Calculated properties

ZrSiO4 (space group I41/amd), N on O's site next to N on O's site, charge -1, spin 1/2, about C1 symmetry, nucleus: N with 1 Si at 1.71 Å and 2 Zr at 2.16 to 2.26 Å, part of the defect and with the most spin | r²SCAN on HSE06 geometries (remark: this charge is never the stable one; in a test radical the isotropic part was over 25% off the all-electron value) | a_iso(¹⁴N) 43.2 MHz | axial part b of the ¹⁴N hyperfine interaction (A∥ = a_iso + 2b) 34.2 MHz
gas-phase formation of RuH₂Cl₂ and HCl from RuHCl₃ and H₂ by protonolysis | r²SCAN-D4//ωB97X-D3(BJ) (remark: the same calculation in ωB97M-V missed its lab check on transition metals' reaction enthalpies; a ground state's spin is unsure) | enthalpy of reaction at 298 K -0.3 kJ mol⁻¹
gas-phase protolysis Ru(dmpd)2 + HI → Ru(dmpd)I + Hdmpd, Hdmpd: 2,4-dimethyl-1,3-pentadiene, dmpd: 2,4-dimethylpentadienyl | r²SCAN-D4//ωB97X-D3(BJ) (remark: the same calculation in ωB97M-V missed its lab check on activation energies) | enthalpy of the singlet transition state for step 2 of 2 relative to the separated reactants at 298 K -0.1 kJ mol⁻¹
a regular Si-N bond near the interface of nitrided SiO2 on the polar faces of 4H-SiC, 0.3 Å into the amorphous SiO2 from interface 1, the Si face, (0001), of 4H-SiC against nitrided SiO2, total charge 0, reaction: Si-N + HF → Si-F + H-N | RPBE (remark: one path at one site in one model; an end point may not be fully relaxed; more than one step, with one saddle converged; the path dips below its start; not checked against measurements) | forward barrier height 1.07 eV
amorphous In-Ga-Zn-O (In:Ga:Zn = 2:1:2), O atom (neighbours Ga at 1.87 Å (which has 4 O), In at 2.08 Å (5 O), In at 2.19 Å (6 O); 3.76 Å from the defect) at an O vacancy (charge 0; the missing O was bonded to 2 In, 1 Ga and 1 Zn; nearest metals Zn at 1.5 Å, Ga at 1.6 Å, In at 2.7 Å, In at 2.7 Å and Zn at 3.2 Å) | r²SCAN with a full core hole (remark: such values missed their lab check; a learned potential made the glass) | shift in the O K-edge absorption threshold with respect to the same atom without the defect -0.34 eV | defect-induced shift of the same atom's O K-edge absorption centroid 0.11 eV
reaction SiN(C(CH3)(NCH3))(CH3)* → Me-amd* + Si* on Ni/Si-terminated NiSi(010) (axes b < a < c), Me-amd: N,N'-dimethylacetamidinate | harmonic transition-state theory on optB88-vdW//rev-vdW-DF2 (remark: the same calculation in rev-vdW-DF2 missed its lab check on barriers) | log₁₀ of the forward rate constant k_f (s⁻¹) at 200 °C 7.7 | log₁₀ of the forward rate constant k_f (s⁻¹) at 300 °C 8.5 | log₁₀ of the forward rate constant k_f (s⁻¹) at 400 °C 9.1 | 300 °C reverse rate constant per site at unit coverages, log10(k/s⁻¹) 4.6
wurtzite GaN (space group P63mc), Al on Ga's site next to a vacancy of Ga, net spin 1 μB at charge -2 and 0 μB at charge -3 | DD-r²SCAN (remark: such values missed their lab check) | 0 K emission peak width (FWHM) for capture of a VBM hole by the -3 charge state 0.39 eV
N* on clean Nb(110), adsorbate surface density 0.81 × 10¹⁸ m⁻² | r²SCAN+rVV10 | net charge of the adsorbed species by Bader partitioning -1.65 e | ΔΦ -0.04 eV | absolute Hirshfeld spin moment of the adsorbate 0.00 μB
α-cristobalite SiO₂(101) slab with single (Q3) silanols at a coverage of 4.9 nm⁻², C atom (in C6H17N3Zr; bonded to 3 H and N; one of 5 alike) of the adsorbed product of the step O-Zr(NMe2)3* + O → O-Zr(NMe2)2(NMeCH2)* + OH (earlier: Zr(NMe2)4 binds at O-H and loses NMe2 as HNMe2), adsorbed at a surface density of 0.61 × 10¹⁴ per cm² | r²SCAN on r²SCAN+rVV10 geometries (remark: the product may have lower forms) | ground-state partial charge on C from Bader analysis 0.39 e | Q_Bader of C (final state, incl. core-hole charge) -0.75 e | ΔN_Bader of the adsorbate (core-hole state minus ground state, overestimates charge transfer) 0.08 | peak-to-peak variation of the initial-state carbon 1s shift among like atoms 0.31 eV
Cr(C₂H₄)(CO)₃⁻ formation through loss of neutral CO in DEA to gaseous Cr(C₂H₄)(CO)₄ | r²SCAN-D4//ωB97X-D3(BJ) (remark: not checked against measurements; the double hybrid and the other functionals disagree) | E_th (thermochemical, 0 K) -0.04 eV
pseudomorphic Ge on Si(001), interstitial H (charge -1; 1.9 Å into the Si from the interface; nearest its centre are H at 0.0 Å, Si at 1.7 Å and Si at 2.4 Å) in a stack | PBEsol on HSE06 geometries (remark: atoms' shifts narrowly missed their lab check; one small model of the interface) | defect-induced initial-state Ge 2p CLS of a single atom at 4.2 Å from the centre of the defect -0.51 eV | defect-induced Si 2p core-level binding energy shift (initial-state approximation, mean of 4 atoms at 4.4 Å from the defect centre) -0.19 eV | defect-induced initial-state Ge 2p CLS of a single atom at 4.5 Å from the centre of the defect -0.19 eV
amorphous In-Ga-Zn-O (In:Ga:Zn = 1:1:2), O atom (bonded to 3 In and 1 Zn; 3.96 Å from the defect) at an O vacancy with one H 3.7 Å away (charge -1; as H on metal; the missing O was bonded to 2 Ga and 1 Zn; the metals nearest to the vacant site are Zn at 1.4 Å, In at 1.9 Å, Zn at 2.3 Å, Ga at 3.0 Å and Zn at 3.3 Å) | LAK on r²SCAN geometries (remark: such values missed their lab check; a learned potential made the glass; metals trap two of the electrons, and in HSE06 such forms are almost never as stable as charge +1) | C_Q(¹⁷O) -1.67 MHz
ordered AlSb₀.₁₂₅As₀.₈₇₅ (space group F-43m), Pd interstitial defect, chemically ordered alloy | DD-RSH-CAM (remark: a lower state may be missing; this method missed its lab check) | highest stable charge state 1 e | lowest stable defect charge state 0.00 e
bixbyite In₂O₃ (space group Ia-3), complex of Ga incorporated on the In sublattice and Al incorporated on the In sublattice, charge +1, spin 1/2, on the In site with 6 O at a mean 2.18 Å and the In site with 6 O at a mean 2.19 Å, about C1 symmetry, nucleus: O with 4 In at 2.12 to 2.27 Å, 2.71 Å from the atom with the most spin | r²SCAN on HSE06 geometries (remark: in a test radical the isotropic part was over 25% off the all-electron value) | ¹⁷O isotropic hyperfine coupling constant -11.6 MHz | ¹⁷O anisotropic hfi parameter (A∥ − a)/2 -14.1 MHz
pristine W(110), band of the bend of CH bonded to two C and two W (mixed with the bend of CH bonded to two C and W; the 5th highest in wavenumber of 5 such; one mode per cell) at the reacting site after the step RuCp2 → Ru(C5H5)* + C5H5*, simulation cell of 1.1 nm² | GGA-PBEsol (remark: such values missed their lab check in r2SCAN+rVV10; the product may have lower forms) | band position (harmonic approximation) 718 cm⁻¹
amorphous Ga-Zn mixed oxide with a molar Ga-to-Zn ratio of 1:2, O atom (bonded to 2 Ga and 1 Zn; 2.61 Å from the defect) at an O vacancy (charge 0; the missing O was bonded to 2 Ga and 2 Zn; nearest metals Ga at 1.5 Å, Zn at 1.5 Å, Ga at 1.9 Å, Zn at 2.9 Å and Ga at 3.5 Å) | LAK on r²SCAN geometries (remark: such values missed their lab check; a learned potential made the glass) | C_Q(¹⁷O) 5.43 MHz